First-principles data

At the r2SCAN-D4//ωB97X-D3(BJ) level, the gas-phase ion-pair formation e⁻ + CHF2CF2CH2F → CH2FCF2⁻ (as loosely held pieces) + CHF2⁺ + e⁻ (parent molecule: 1,1,2,2,3-pentafluoropropane) (remark: not checked against measurements) shows a reaction threshold energy from thermochemistry at 0 K of 10.38 eV.

According to PBE0-D3(BJ)/SMD//B3LYP-D4, OH⁻-mediated Si–O bond scission in the SiO₂ model cluster Si(OH)₃-OSi(OH)₃ in water (associative pathway, 3 additional explicit waters, etchant concentration 1 mol/L) (remark: this method missed its lab check) has a Gibbs free energy barrier at 25 °C (largest rise from the reactants or any preceding minimum) of 52.7 kJ/mol and a log10 k (Eyring, per bond, k in s⁻¹, 25 °C, 1 M etchant) of 3.6.